Cu5AgAl6 (P2/m) | DFT (r2SCAN) | mean Bader charge on copper atoms: -1.05 e | mean Bader charge on silver atoms: -1.47 e | mean Bader charge on aluminum atoms: 1.12 e
SrIrGa4 (Cmcm, no. 63) | DFT (r2SCAN) | mean Bader charge on strontium atoms: 1.32 e | mean Bader charge on iridium atoms: -1.48 e | mean Bader charge on gallium atoms: 0.04 e